At the r2SCAN + Landauer transport level, H at the Σ5 (210)[001] symmetric tilt boundary in body-centred cubic Mo (interstitial occupancy, solute areal density of 1.13×10¹⁴ cm⁻²) (remark: this method missed its lab check on pure metals' clean boundaries; may not be converged) shows a solute-induced increase in specific grain boundary resistance of 0.012 fΩ m², an AR of 0.957 fΩ m², a 1 − T̄ (T̄ = mean electron transmission probability) of 53.7 % and a G/A (Landauer) of 0.5610 ×10¹⁵ S/m².